Computed values

1. NH2* on Rh(211) with C5H5 preadsorbed at 1.7 nm⁻², 1.78 nm² surface supercell: rev-vdW-DF2 (remark: the search may have missed a lower arrangement of the layer) shortest bond from adsorbate N to surface Rh 2.05 Å, N-H bond length within the adsorbate 1.02 Å